Relaxed structures from a DFT study of Ga on Ge's site at the 90° Shockley partial in Ge (Fd-3m)

They can include metastable forms and reference structures, such as a clean host or a free molecule. Learned potentials proposed many of the starting structures, and made any amorphous part.

The defect in the dipole's cell (GaGe575, charge -1), relaxed in r2SCAN:
576
Lattice="19.6666 -19.7399 -0.006 21.9507 19.7399 -0.0039 0 0 16.0607" pbc="T T T"
Ge 17.184 -13.559 0.049
Ge 24.104 -13.558 0.039
Ge 19.496 -12.735 0.038
Ge 26.371 -12.688 0.028
Ge 12.455 -10.284 0.035
Ge 19.464 -10.273 -0.006
Ge 14.794 -9.448 -0.001
Ge 32.074 6.043 0.046
Ge 27.413 9.458 -0.002
Ge 22.744 10.285 -0.006
Ge 29.753 10.29 0.033
Ge 15.833 12.703 0.029
Ge 22.709 12.748 0.039
Ge 18.101 13.571 0.042
Ge 25.022 13.57 0.049
Ge 21.935 -16.855 0.101
Ge 17.285 -16.02 0.093
Ge 7.799 -6.945 0.056
Ge 10.131 -6.04 0.05
Ge 10.12 -3.517 0.072
Ge 33.159 -3.02 0.104
Ge 5.274 -2.868 0.116
Ge 36.929 2.877 0.107
Ge 9.039 3.03 0.116
Ge 32.074 3.52 0.064
Ge 4.538 3.729 0.101
Ge 34.405 6.951 0.05
Ge 18 16.025 0.096
Ge 24.917 16.031 0.095
Ge 20.27 16.867 0.104
Ge 39.624 -0.411 0.196
Ge 2.583 0.424 0.203
Ge 4.938 -0.407 0.269
Ge 37.269 0.417 0.26
Ge 32.703 -0.638 0.521
Ge 9.486 0.652 0.549
Ge 30.322 -0.645 1.475
Ge 11.861 0.668 1.491
Ge 16.447 -0.414 1.762
Ge 23.398 -0.401 1.827
Ge 18.808 0.414 1.825
Ge 25.755 0.423 1.761
Ge 29.776 -10.224 1.935
Ge 32.09 -7.097 1.936
Ge 25.232 -6.984 1.938
Ge 20.666 -6.16 1.941
Ge 27.532 -6.178 1.914
Ge 20.78 -3.697 1.898
Ge 27.592 -3.739 1.871
Ge 13.73 -3.628 1.898
Ge 29.906 -3.032 1.856
Ge 16.134 -2.863 1.891
Ge 23.113 -2.855 1.885
Ge 19.1 2.866 1.887
Ge 26.075 2.874 1.892
Ge 12.306 3.049 1.862
Ge 21.433 3.709 1.898
Ge 28.475 3.654 1.901
Ge 14.62 3.755 1.876
Ge 14.678 6.194 1.918
Ge 21.543 6.172 1.941
Ge 16.979 6.999 1.94
Ge 10.12 7.102 1.936
Ge 12.435 10.231 1.944
Ge 22.955 -12.729 2.04
Ge 15.971 -10.272 2.011
Ge 22.919 -10.273 1.993
Ge 18.301 -9.453 1.996
Ge 11.288 -9.422 2.044
Ge 25.209 -9.43 1.98
Ge 18.336 -6.987 1.952
Ge 11.304 -6.911 2.046
Ge 34.358 -6.243 2.039
Ge 13.663 -6.114 1.959
Ge 28.54 6.133 1.964
Ge 7.85 6.258 2.047
Ge 30.903 6.92 2.041
Ge 23.874 6.999 1.951
Ge 16.999 9.445 1.982
Ge 30.919 9.43 2.042
Ge 23.907 9.464 1.996
Ge 19.29 10.288 1.995
Ge 26.236 10.283 2.01
Ge 19.25 12.743 2.042
Ge 18.478 -16.847 2.109
Ge 20.769 -16.017 2.1
Ge 13.668 -13.588 2.067
Ge 20.663 -13.56 2.052
Ge 15.993 -12.745 2.051
Ge 6.587 -6.144 2.069
Ge 34.294 -3.81 2.097
Ge 6.506 -3.669 2.109
Ge 36.518 -2.884 2.11
Ge 8.825 -2.767 2.119
Ge 33.376 2.775 2.108
Ge 5.687 2.897 2.12
Ge 35.696 3.676 2.1
Ge 7.909 3.826 2.112
Ge 26.211 12.756 2.05
Ge 21.544 13.573 2.053
Ge 21.436 16.03 2.102
Ge 23.727 16.86 2.111
Ge 1.471 -0.416 2.205
Ge 40.74 0.429 2.196
Ge 36.154 -0.431 2.29
Ge 6.05 0.445 2.3
Ge 8.43 -0.324 2.485
Ge 33.768 0.328 2.46
Ge 12.927 -0.311 3.573
Ge 29.284 0.316 3.569
Ge 26.881 -0.411 3.743
Ge 15.325 0.425 3.744
Ge 19.925 -0.417 3.84
Ge 22.277 0.429 3.84
Ge 28.63 -9.44 3.945
Ge 28.632 -7.021 3.927
Ge 30.948 -6.319 3.927
Ge 24.119 -6.143 3.941
Ge 30.948 -3.916 3.892
Ge 17.284 -3.697 3.905
Ge 24.224 -3.683 3.898
Ge 19.645 -2.872 3.902
Ge 26.543 -2.858 3.872
Ge 12.559 -2.761 3.897
Ge 29.644 2.77 3.895
Ge 15.67 2.871 3.874
Ge 22.565 2.884 3.903
Ge 17.988 3.697 3.898
Ge 24.926 3.709 3.904
Ge 11.257 3.933 3.896
Ge 18.092 6.156 3.942
Ge 11.262 6.334 3.932
Ge 13.578 7.033 3.932
Ge 26.372 -12.686 4.043
Ge 19.464 -10.273 4.009
Ge 26.341 -10.252 3.992
Ge 14.794 -9.448 4.014
Ge 21.775 -9.444 3.996
Ge 14.825 -6.963 3.971
Ge 21.808 -6.983 3.953
Ge 17.179 -6.164 3.954
Ge 25.028 6.176 3.955
Ge 20.402 6.996 3.953
Ge 27.38 6.982 3.973
Ge 13.58 9.451 3.953
Ge 20.433 9.457 3.997
Ge 27.411 9.464 4.016
Ge 15.869 10.267 3.996
Ge 22.744 10.286 4.009
Ge 29.752 10.292 4.049
Ge 15.835 12.701 4.046
Ge 21.936 -16.854 4.116
Ge 17.287 -16.019 4.108
Ge 17.184 -13.558 4.064
Ge 24.105 -13.556 4.055
Ge 19.496 -12.735 4.053
Ge 12.455 -10.282 4.051
Ge 7.799 -6.944 4.072
Ge 10.131 -6.04 4.066
Ge 10.119 -3.517 4.088
Ge 33.169 -3.017 4.121
Ge 5.275 -2.868 4.131
Ge 36.931 2.878 4.122
Ge 9.038 3.029 4.131
Ge 32.086 3.524 4.081
Ge 4.539 3.73 4.116
Ge 32.075 6.047 4.061
Ge 34.407 6.953 4.066
Ge 22.71 12.748 4.053
Ge 18.102 13.571 4.057
Ge 25.022 13.571 4.063
Ge 18 16.024 4.113
Ge 24.918 16.031 4.109
Ge 20.27 16.867 4.118
Ge 39.624 -0.411 4.209
Ge 2.587 0.425 4.217
Ge 4.941 -0.407 4.284
Ge 37.267 0.417 4.273
Ge 32.722 -0.638 4.551
Ge 9.485 0.651 4.564
Ge 30.345 -0.653 5.502
Ge 11.861 0.667 5.506
Ge 16.444 -0.414 5.777
Ge 23.401 -0.402 5.839
Ge 18.803 0.414 5.839
Ge 25.764 0.423 5.778
Ge 32.087 -7.086 5.948
Ge 27.533 -6.178 5.931
Ge 20.779 -3.697 5.914
Ge 27.592 -3.738 5.891
Ge 13.73 -3.628 5.913
Ge 29.907 -3.036 5.88
Ge 16.133 -2.863 5.906
Ge 23.113 -2.855 5.903
Ge 19.098 2.867 5.902
Ge 26.076 2.874 5.906
Ge 12.307 3.048 5.878
Ge 28.481 3.638 5.913
Ge 21.431 3.711 5.913
Ge 14.62 3.752 5.892
Ge 14.68 6.191 5.934
Ge 15.972 -10.271 6.027
Ge 22.919 -10.272 6.009
Ge 29.776 -10.222 5.951
Ge 18.301 -9.452 6.011
Ge 25.21 -9.429 5.995
Ge 18.337 -6.987 5.967
Ge 25.232 -6.983 5.954
Ge 20.667 -6.16 5.956
Ge 13.663 -6.114 5.974
Ge 28.543 6.124 5.973
Ge 21.541 6.173 5.956
Ge 16.98 6.997 5.955
Ge 23.872 7 5.967
Ge 10.121 7.103 5.951
Ge 17 9.442 5.997
Ge 23.906 9.466 6.012
Ge 12.433 10.239 5.956
Ge 19.291 10.286 6.01
Ge 26.234 10.289 6.025
Ge 18.48 -16.846 6.124
Ge 20.771 -16.016 6.115
Ge 13.669 -13.587 6.083
Ge 20.663 -13.559 6.067
Ge 15.995 -12.744 6.066
Ge 22.956 -12.728 6.056
Ge 11.288 -9.422 6.06
Ge 11.303 -6.912 6.061
Ge 34.359 -6.243 6.054
Ge 6.586 -6.143 6.085
Ge 34.296 -3.811 6.119
Ge 6.506 -3.669 6.125
Ge 36.52 -2.884 6.126
Ge 8.825 -2.767 6.135
Ge 33.38 2.774 6.129
Ge 5.687 2.897 6.135
Ge 35.699 3.678 6.117
Ge 7.909 3.827 6.127
Ge 7.85 6.258 6.062
Ge 30.904 6.919 6.058
Ge 30.919 9.43 6.057
Ge 19.252 12.742 6.057
Ge 26.21 12.76 6.066
Ge 21.545 13.573 6.068
Ge 21.437 16.03 6.116
Ge 23.728 16.86 6.125
Ge 1.473 -0.416 6.217
Ge 40.743 0.43 6.207
Ge 36.161 -0.431 6.307
Ge 6.049 0.445 6.316
Ge 8.429 -0.324 6.502
Ge 33.778 0.33 6.493
Ge 12.928 -0.311 7.59
Ge 29.289 0.316 7.587
Ge 26.884 -0.41 7.762
Ge 15.326 0.424 7.761
Ge 28.633 -7.019 7.945
Ge 30.949 -6.316 7.945
Ge 30.95 -3.913 7.919
Ge 17.284 -3.697 7.92
Ge 24.226 -3.682 7.915
Ge 19.645 -2.872 7.918
Ge 26.546 -2.858 7.894
Ge 12.559 -2.761 7.913
Ge 19.924 -0.417 7.851
Ge 22.276 0.429 7.851
Ge 29.647 2.769 7.913
Ge 15.67 2.87 7.891
Ge 22.565 2.884 7.916
Ge 17.988 3.697 7.914
Ge 24.926 3.708 7.92
Ge 11.257 3.933 7.911
Ge 11.262 6.334 7.946
Ge 13.578 7.035 7.945
Ge 19.465 -10.272 8.024
Ge 26.341 -10.251 8.008
Ge 14.794 -9.448 8.03
Ge 21.776 -9.443 8.011
Ge 28.631 -9.438 7.961
Ge 14.826 -6.963 7.986
Ge 21.809 -6.982 7.969
Ge 17.179 -6.164 7.969
Ge 24.12 -6.142 7.958
Ge 18.092 6.156 7.958
Ge 25.028 6.175 7.968
Ge 20.402 6.996 7.969
Ge 27.381 6.981 7.982
Ge 13.579 9.454 7.964
Ge 20.433 9.457 8.013
Ge 27.411 9.463 8.026
Ge 15.87 10.265 8.009
Ge 22.744 10.286 8.025
Ge 21.935 -16.854 8.132
Ge 17.288 -16.018 8.123
Ge 17.186 -13.557 8.08
Ge 24.105 -13.556 8.07
Ge 19.497 -12.734 8.068
Ge 26.372 -12.686 8.058
Ge 12.455 -10.283 8.066
Ge 7.799 -6.944 8.087
Ge 10.131 -6.04 8.081
Ge 10.119 -3.517 8.103
Ge 33.172 -3.015 8.141
Ge 5.274 -2.867 8.146
Ge 36.934 2.878 8.138
Ge 9.038 3.029 8.146
Ge 32.089 3.522 8.1
Ge 4.538 3.73 8.132
Ge 32.075 6.046 8.078
Ge 34.407 6.952 8.082
Ge 29.752 10.292 8.064
Ge 15.837 12.698 8.06
Ge 22.709 12.748 8.07
Ge 18.103 13.569 8.071
Ge 25.021 13.571 8.08
Ge 18.004 16.022 8.128
Ge 24.917 16.032 8.125
Ge 20.273 16.866 8.132
Ge 39.632 -0.411 8.219
Ge 2.583 0.424 8.234
Ge 4.938 -0.407 8.3
Ge 37.282 0.419 8.285
Ge 32.726 -0.634 8.577
Ge 9.485 0.651 8.58
Ge 30.348 -0.636 9.53
Ge 11.861 0.667 9.522
Ge 16.447 -0.414 9.793
Ge 23.396 -0.402 9.849
Ge 25.755 0.422 9.794
Ge 27.535 -6.173 9.949
Ge 20.781 -3.697 9.929
Ge 27.6 -3.731 9.913
Ge 13.73 -3.628 9.928
Ge 29.915 -3.024 9.908
Ge 16.134 -2.863 9.922
Ge 23.115 -2.855 9.92
Ge 18.808 0.414 9.855
Ge 19.1 2.867 9.918
Ge 26.076 2.873 9.918
Ge 12.306 3.049 9.893
Ge 28.476 3.648 9.925
Ge 21.434 3.709 9.929
Ge 14.62 3.754 9.906
Ge 14.678 6.194 9.948
Ge 15.972 -10.271 10.042
Ge 22.92 -10.272 10.024
Ge 29.776 -10.223 9.966
Ge 18.301 -9.452 10.026
Ge 25.21 -9.427 10.011
Ge 32.088 -7.09 9.962
Ge 18.337 -6.987 9.982
Ge 25.235 -6.981 9.971
Ge 20.667 -6.159 9.972
Ge 13.663 -6.114 9.989
Ge 28.541 6.13 9.982
Ge 21.543 6.172 9.972
Ge 16.979 6.999 9.971
Ge 23.874 6.998 9.983
Ge 10.12 7.103 9.966
Ge 16.999 9.444 10.014
Ge 23.906 9.464 10.027
Ge 12.434 10.236 9.969
Ge 19.29 10.287 10.026
Ge 26.236 10.283 10.041
Ge 18.478 -16.847 10.141
Ge 20.769 -16.017 10.131
Ge 13.67 -13.587 10.099
Ge 20.663 -13.56 10.082
Ge 15.995 -12.744 10.082
Ge 22.956 -12.728 10.071
Ge 11.288 -9.422 10.075
Ge 11.304 -6.912 10.076
Ge 34.36 -6.248 10.066
Ge 6.586 -6.144 10.1
Ge 34.299 -3.82 10.135
Ge 6.505 -3.669 10.14
Ge 36.52 -2.887 10.137
Ge 33.384 2.768 10.146
Ge 35.699 3.677 10.132
Ge 7.909 3.826 10.142
Ge 7.85 6.258 10.078
Ge 30.903 6.92 10.073
Ge 30.919 9.43 10.072
Ge 19.25 12.743 10.074
Ge 26.211 12.756 10.081
Ge 21.543 13.573 10.084
Ge 21.435 16.031 10.133
Ge 23.726 16.86 10.142
Ge 8.825 -2.767 10.15
Ge 1.469 -0.416 10.235
Ge 40.737 0.428 10.226
Ge 5.686 2.897 10.15
Ge 36.172 -0.431 10.308
Ge 6.048 0.445 10.331
Ge 8.428 -0.324 10.516
Ge 33.804 0.326 10.511
Ge 12.928 -0.311 11.604
Ge 29.298 0.322 11.617
Ge 26.895 -0.394 11.77
Ge 15.327 0.425 11.775
Ge 30.958 -3.912 11.946
Ge 17.285 -3.697 11.935
Ge 24.236 -3.679 11.931
Ge 19.646 -2.872 11.933
Ge 12.559 -2.761 11.928
Ge 26.554 -2.845 11.916
Ge 19.929 -0.417 11.869
Ge 22.283 0.427 11.869
Ge 29.635 2.769 11.916
Ge 15.67 2.871 11.905
Ge 22.569 2.882 11.932
Ge 17.989 3.697 11.929
Ge 24.93 3.706 11.936
Ge 11.257 3.933 11.926
Ge 19.464 -10.273 12.039
Ge 26.341 -10.252 12.023
Ge 14.794 -9.448 12.045
Ge 21.775 -9.443 12.026
Ge 28.63 -9.438 11.975
Ge 14.826 -6.964 12.002
Ge 21.81 -6.981 11.984
Ge 28.635 -7.019 11.96
Ge 30.949 -6.311 11.954
Ge 17.18 -6.164 11.985
Ge 24.12 -6.139 11.973
Ge 18.092 6.156 11.973
Ge 25.03 6.173 11.984
Ge 11.262 6.335 11.962
Ge 13.577 7.036 11.96
Ge 20.403 6.996 11.984
Ge 27.384 6.974 12
Ge 13.579 9.455 11.98
Ge 20.433 9.457 12.028
Ge 27.412 9.458 12.044
Ge 15.868 10.268 12.026
Ge 22.744 10.285 12.04
Ge 21.935 -16.854 12.147
Ge 17.284 -16.021 12.14
Ge 17.184 -13.559 12.095
Ge 24.105 -13.557 12.085
Ge 19.496 -12.735 12.084
Ge 26.371 -12.686 12.073
Ge 12.455 -10.284 12.081
Ge 7.798 -6.945 12.102
Ge 10.131 -6.04 12.096
Ge 10.119 -3.517 12.118
Ge 33.178 -2.996 12.142
Ge 32.077 3.518 12.109
Ge 4.538 3.73 12.147
Ge 32.075 6.041 12.091
Ge 34.405 6.951 12.096
Ge 29.753 10.29 12.079
Ge 15.833 12.702 12.078
Ge 22.709 12.748 12.085
Ge 18.1 13.572 12.087
Ge 25.021 13.57 12.095
Ge 17.998 16.025 12.144
Ge 24.917 16.031 12.14
Ge 20.269 16.867 12.149
Ge 5.274 -2.868 12.162
Ge 39.622 -0.411 12.242
Ge 2.583 0.424 12.249
Ge 36.929 2.874 12.155
Ge 9.038 3.03 12.161
Ge 4.938 -0.407 12.315
Ge 37.265 0.413 12.307
Ge 32.68 -0.621 12.529
Ge 9.485 0.651 12.595
Ga 30.339 -0.646 13.535
Ge 11.861 0.668 13.537
Ge 16.448 -0.414 13.808
Ge 25.769 0.419 13.812
Ge 20.781 -3.697 13.944
Ge 27.619 -3.743 13.923
Ge 13.731 -3.628 13.943
Ge 29.919 -3.009 13.929
Ge 16.134 -2.863 13.936
Ge 23.115 -2.854 13.933
Ge 23.406 -0.402 13.87
Ge 18.808 0.414 13.87
Ge 19.101 2.867 13.933
Ge 26.08 2.87 13.937
Ge 12.307 3.049 13.908
Ge 28.484 3.634 13.947
Ge 21.434 3.709 13.944
Ge 14.62 3.755 13.921
Ge 22.918 -10.275 14.039
Ge 29.776 -10.222 13.98
Ge 18.3 -9.453 14.041
Ge 25.207 -9.432 14.026
Ge 32.085 -7.087 13.975
Ge 18.337 -6.987 13.997
Ge 25.231 -6.988 13.985
Ge 20.667 -6.16 13.986
Ge 27.527 -6.178 13.962
Ge 13.663 -6.114 14.004
Ge 28.543 6.118 14.003
Ge 14.679 6.194 13.963
Ge 21.544 6.171 13.987
Ge 16.979 6.999 13.986
Ge 23.874 6.998 13.997
Ge 10.12 7.104 13.981
Ge 16.999 9.444 14.029
Ge 23.907 9.464 14.042
Ge 12.433 10.24 13.985
Ge 19.29 10.287 14.041
Ge 20.768 -16.018 14.146
Ge 13.667 -13.591 14.113
Ge 20.662 -13.561 14.097
Ge 15.992 -12.747 14.097
Ge 22.954 -12.73 14.086
Ge 15.971 -10.273 14.057
Ge 11.288 -9.423 14.09
Ge 11.304 -6.912 14.091
Ge 34.355 -6.238 14.084
Ge 6.586 -6.144 14.115
Ge 34.29 -3.806 14.14
Ge 35.689 3.671 14.147
Ge 7.85 6.258 14.093
Ge 30.903 6.917 14.086
Ge 30.919 9.428 14.087
Ge 26.236 10.283 14.056
Ge 19.25 12.744 14.088
Ge 26.211 12.756 14.096
Ge 21.543 13.573 14.099
Ge 21.435 16.03 14.148
Ge 18.478 -16.848 14.155
Ge 6.506 -3.669 14.155
Ge 36.515 -2.883 14.157
Ge 8.825 -2.767 14.165
Ge 40.738 0.428 14.242
Ge 33.37 2.762 14.157
Ge 5.687 2.897 14.165
Ge 7.909 3.827 14.157
Ge 23.726 16.859 14.156
Ge 1.469 -0.416 14.25
Ge 36.15 -0.432 14.342
Ge 6.048 0.445 14.346
Ge 8.429 -0.324 14.531
Ge 33.762 0.312 14.482
Ge 12.928 -0.311 15.619
Ge 29.285 0.323 15.587
Ge 26.895 -0.402 15.802
Ge 15.327 0.425 15.79
Ge 30.945 -3.939 15.937
Ge 24.231 -3.681 15.943
Ge 19.645 -2.872 15.947
Ge 26.549 -2.853 15.912
Ge 12.559 -2.76 15.943
Ge 19.929 -0.417 15.884
Ge 22.282 0.428 15.883
Ge 15.67 2.871 15.92
Ge 22.568 2.883 15.948
Ge 17.989 3.697 15.944
Ge 24.929 3.707 15.949
Ge 11.257 3.933 15.941
Ge 26.339 -10.254 16.038
Ge 21.775 -9.444 16.041
Ge 28.629 -9.442 15.991
Ge 14.826 -6.964 16.017
Ge 21.809 -6.983 15.999
Ge 28.632 -7.024 15.971
Ge 30.95 -6.333 15.981
Ge 17.18 -6.164 15.999
Ge 24.119 -6.141 15.986
Ge 17.285 -3.697 15.95
Ge 29.631 2.761 15.962
Ge 18.092 6.156 15.988
Ge 25.03 6.174 16
Ge 11.262 6.335 15.976
Ge 13.577 7.037 15.975
Ge 20.403 6.996 15.999
Ge 27.384 6.974 16.015
Ge 13.579 9.456 15.995
Ge 20.433 9.457 16.043
Ge 15.868 10.268 16.041
